1. OH-terminated amorphous SiO2 (4.1 OH nm⁻²), (cyclopentadienyl)trimethoxohafnium adsorbed on a full inhibitor layer of acetic acid (bound by AcOH + OH* → C2H3O2* + H2O; 3.4 per nm²), less one molecule per cell,, 1.45 nm² of surface per supercell: transition-state theory on HSE06-D3(BJ)//r2SCAN+rVV10 (remark: not checked against measurements; one patch of a glass that a learned potential made; the slab has a lower form; with estimated vibrations) Arrhenius activation energy E_a,des for desorption of the intact molecule, T = 250 °C 0.99 eV, log10(k_des/s⁻¹) for molecular desorption at 150 °C 10.1, log10(k_des/s⁻¹) for molecular desorption at 250 °C 12.3